First-principles data

gas-phase dissociative electron attachment e⁻ + ScCl2(NHtBu) → ScCl(NHtBu) + Cl⁻ by PBE0-D3(BJ)//ωB97X-D3(BJ) (remark: not checked against measurements) => thermochemical threshold at 0 K 1.77 eV
α-aluminum(III) oxide (R-3c), Hf_{Al}–V_{Al}, charge -3, spin 1/2, about C1 symmetry, nucleus: Al with 6 O at 1.81 to 2.03 Å, 3.57 Å from the atom with the most spin by HSE06 (remark: the sign means little, as η is near 1) => e²qQ/h of ²⁷Al -4.81 MHz, asymmetry parameter η 0.90
ZrO2 with the monoclinic P21/c structure and dual cation substitution by Ba (3.12%) and Mo (3.12%), zero stress, one Zr30BaMoO64 special quasirandom structure (SQS) by HSE06 (remark: not checked against measurements) => ⟨ε∞⟩ 4.57
reaction Si2H6* → 2 SiH3* on Ni/Si-terminated NiSi(111) precovered with 1.9 dmap per nm², 1.54 nm² cell, dmap: 1-dimethylamino-2-propoxide by r2SCAN+rVV10//rev-vdW-DF2 (remark: the same calculation in rev-vdW-DF2 missed its lab check on clean surfaces' barriers; the layer has a lower arrangement that the search missed) => reverse activation energy relative to the separately adsorbed products 2.05 eV, energy of the activated complex relative to the reactant in the gas phase -0.15 eV
bare Ta(110), ordered monolayer of the phosphonic acid C6H7O3P (R-PO(OH)2 → RPO3* + H2, R = phenyl) by optB88-vdW on rev-vdW-DF2 geometries (remark: this kind of calculation missed its lab check) => surface density that minimises the energy per adsorbed molecule (3.72, 4.35 and 5.21 compared) 3.72 molecules/nm²
EtSH adsorbed on bare Ni(100), coverage 1.04 per nm², intact by r2SCAN+rVV10 (remark: at best metastable, as a reacted form is lower in r2SCAN+rVV10) => net atoms-in-molecules (Bader) charge on the adsorbate 0.02 e, Δφ upon adsorption -1.16 eV, adsorbate spin magnetic moment from Hirshfeld partitioning (absolute value) 0.01 Bohr magnetons
divanadium nitride (P-31m), Sn_{N}, most stable of the symmetry-inequivalent sites by PBEsol on r2SCAN geometries (remark: not checked against measurements) => solution energy of Sn relative to bulk Sn and N2 9.37 eV
gaseous RuCl2(NH2), name: amidodichlororuthenium by binary-encounter-Bethe (BEB) theory on G0W0 levels//ωB97X-D3(BJ) (remark: not checked against measurements) => total cross section for ionization by electron impact at 10 eV 0.167 Å², total cross section for ionization by electron impact at 12 eV 0.884 Å², total cross section for ionization by electron impact at 15 eV 3.21 Å², total cross section for ionization by electron impact at 20 eV 6.87 Å², total cross section for ionization by electron impact at 30 eV 11.6 Å², total cross section for ionization by electron impact at 50 eV 15.2 Å²